Calculated properties

the Boltzmann equation for a metal (r2SCAN, scaled by Ziman's formula, with PBEsol's spin-orbit correction) run on L12 TaIr₃, spin-orbit: if heavy finished: phonon-limited resistivity at 77 K by Ziman's formula in r2SCAN, with any correction for spin-orbit coupling = 1.38 μΩ cm
the Boltzmann equation for a metal (r2SCAN, scaled by Ziman's formula, with PBEsol's spin-orbit correction) run on CsCl-type HfRu, spin-orbit: if heavy finished: phonon-limited resistivity at 77 K by Ziman's formula in r2SCAN, with any correction for spin-orbit coupling = 0.81 μΩ cm
the Boltzmann equation for a metal (r2SCAN, scaled by Ziman's formula, with PBEsol's spin-orbit correction) run on KIn₂Sb₂ (R-3m), spin-orbit: if heavy finished: phonon-limited resistivity at 77 K by Ziman's formula in r2SCAN, with any correction for spin-orbit coupling = 21.55 μΩ cm
the Boltzmann equation for a metal (r2SCAN, scaled by Ziman's formula, with PBEsol's spin-orbit correction) run on ZrTa₂C₂ (Immm) finished: phonon-limited resistivity at 77 K by Ziman's formula in r2SCAN, with any correction for spin-orbit coupling = 2.56 μΩ cm
the Boltzmann equation for a metal (r2SCAN, scaled by Ziman's formula, with PBEsol's spin-orbit correction) run on IrSi₂ (Fm-3m) finished: phonon-limited resistivity at 77 K by Ziman's formula in r2SCAN, with any correction for spin-orbit coupling = 2.84 μΩ cm
the Boltzmann equation for a metal (r2SCAN, scaled by Ziman's formula, with PBEsol's spin-orbit correction) run on AcMg₂Cd₄ (I4/mmm) finished: phonon-limited resistivity at 77 K by Ziman's formula in r2SCAN, with any correction for spin-orbit coupling = 5.51 μΩ cm
the Boltzmann equation for a metal (r2SCAN, scaled by Ziman's formula, with PBEsol's spin-orbit correction) run on Hf₂ZrO (Cc) finished: phonon-limited resistivity at 77 K by Ziman's formula in r2SCAN, with any correction for spin-orbit coupling = 9.20 μΩ cm
the Boltzmann equation for a metal (r2SCAN, scaled by Ziman's formula, with PBEsol's spin-orbit correction) run on B19 MoIr (Pmma), spin-orbit: if heavy finished: phonon-limited resistivity at 77 K by Ziman's formula in r2SCAN, with any correction for spin-orbit coupling = 1.75 μΩ cm
the Boltzmann equation for a metal (r2SCAN, scaled by Ziman's formula, with PBEsol's spin-orbit correction) run on YAu₈Al₄ (I4/mmm) finished: phonon-limited resistivity at 77 K by Ziman's formula in r2SCAN, with any correction for spin-orbit coupling = 8.91 μΩ cm
the Boltzmann equation for a metal (r2SCAN, scaled by Ziman's formula, with PBEsol's spin-orbit correction) run on Lu₅Sn₃O (P6₃/mcm), spin-orbit: if heavy finished: phonon-limited resistivity at 77 K by Ziman's formula in r2SCAN, with any correction for spin-orbit coupling = 19.24 μΩ cm
the Boltzmann equation for a metal (r2SCAN, scaled by Ziman's formula, with PBEsol's spin-orbit correction) run on HfZrAl5Si (Imm2) finished: phonon-limited resistivity at 77 K by Ziman's formula in r2SCAN, with any correction for spin-orbit coupling = 1.41 μΩ cm
the Boltzmann equation for a metal (r2SCAN, scaled by Ziman's formula, with PBEsol's spin-orbit correction) run on LaYIn2Bi4 (Pm), spin-orbit: if heavy finished: phonon-limited resistivity at 77 K by Ziman's formula in r2SCAN, with any correction for spin-orbit coupling = 9.70 μΩ cm
the Boltzmann equation for a metal (r2SCAN, scaled by Ziman's formula, with PBEsol's spin-orbit correction) run on Th₃As₂Se (Immm), spin-orbit: if heavy finished: phonon-limited resistivity at 77 K by Ziman's formula in r2SCAN, with any correction for spin-orbit coupling = 4.01 μΩ cm
the Boltzmann equation for a metal (r2SCAN, scaled by Ziman's formula, with PBEsol's spin-orbit correction) run on Hf₃SiN (Cmcm) finished: phonon-limited resistivity at 77 K by Ziman's formula in r2SCAN, with any correction for spin-orbit coupling = 4.06 μΩ cm
the Boltzmann equation for a metal (r2SCAN, scaled by Ziman's formula, with PBEsol's spin-orbit correction) run on LuYPd4Ag4 (Amm2), spin-orbit: if heavy finished: phonon-limited resistivity at 77 K by Ziman's formula in r2SCAN, with any correction for spin-orbit coupling = 1.42 μΩ cm
the Boltzmann equation for a metal (r2SCAN, scaled by Ziman's formula, with PBEsol's spin-orbit correction) run on Li2PtSi (F-43m), spin-orbit: if heavy finished: phonon-limited resistivity at 77 K by Ziman's formula in r2SCAN, with any correction for spin-orbit coupling = 1.66 μΩ cm
the Boltzmann equation for a metal (r2SCAN, scaled by Ziman's formula, with PBEsol's spin-orbit correction) run on PtTe₂ (P-3m1), spin-orbit: if heavy finished: phonon-limited resistivity at 77 K by Ziman's formula in r2SCAN, with any correction for spin-orbit coupling = 7.35 μΩ cm
the Boltzmann equation for a metal (r2SCAN, scaled by Ziman's formula, with PBEsol's spin-orbit correction) run on AcCd₂Ga₂ (I4/mmm), spin-orbit: if heavy finished: phonon-limited resistivity at 77 K by Ziman's formula in r2SCAN, with any correction for spin-orbit coupling = 2.97 μΩ cm
the Boltzmann equation for a metal (r2SCAN, scaled by Ziman's formula, with PBEsol's spin-orbit correction) run on CaMg5Au (Cmcm), spin-orbit: if heavy finished: phonon-limited resistivity at 77 K by Ziman's formula in r2SCAN, with any correction for spin-orbit coupling = 2.16 μΩ cm
the Boltzmann equation for a metal (r2SCAN, scaled by Ziman's formula, with PBEsol's spin-orbit correction) run on LaInBiSb (C2/m), spin-orbit: if heavy finished: phonon-limited resistivity at 77 K by Ziman's formula in r2SCAN, with any correction for spin-orbit coupling = 11.91 μΩ cm
the Boltzmann equation for a metal (r2SCAN, scaled by Ziman's formula, with PBEsol's spin-orbit correction) run on HfBeSi (P63/mmc), spin-orbit: if heavy finished: phonon-limited resistivity at 77 K by Ziman's formula in r2SCAN, with any correction for spin-orbit coupling = 2.27 μΩ cm
the Boltzmann equation for a metal (r2SCAN, scaled by Ziman's formula, with PBEsol's spin-orbit correction) run on LuHf₇Os₈ (Pm-3m), spin-orbit: if heavy finished: phonon-limited resistivity at 77 K by Ziman's formula in r2SCAN, with any correction for spin-orbit coupling = 0.58 μΩ cm
the Boltzmann equation for a metal (r2SCAN, scaled by Ziman's formula, with PBEsol's spin-orbit correction) run on LiMgTi₂TaC₂O₃ (R3m), spin-orbit: if heavy finished: phonon-limited resistivity at 77 K by Ziman's formula in r2SCAN, with any correction for spin-orbit coupling = 3.44 μΩ cm
the Boltzmann equation for a metal (r2SCAN, scaled by Ziman's formula, with PBEsol's spin-orbit correction) run on HfB (Cmcm), spin-orbit: if heavy finished: phonon-limited resistivity at 77 K by Ziman's formula in r2SCAN, with any correction for spin-orbit coupling = 2.07 μΩ cm